Calculated properties

| compound | space group | method | elastic Debye temperature [K] |
|---|---|---|---|
| NbW | Pm-3m, cubic | PET-MAD-S 1.6 (machine-learned potential) | 268.2 |